DFT results

K₂WO₄ (I-42m) | GGA-PBEsol | shear modulus (VRH average): 4.02 GPa | Hill Young's modulus EH: 11.26 GPa | elastic stiffness constant C11: 28.79 GPa | elastic stiffness constant C12: 17.20 GPa | elastic stiffness constant C13: 15.82 GPa